PBE run on (11-20)-oriented rhombohedral Cu3Au surface (No. 166), slab thickness = 6.7 Å (remark: doubtful: the k-mesh, or the interpolation on it, may be too coarse) finished: density of states within about 0.2 eV of the Fermi level = 0.280 states/eV per atom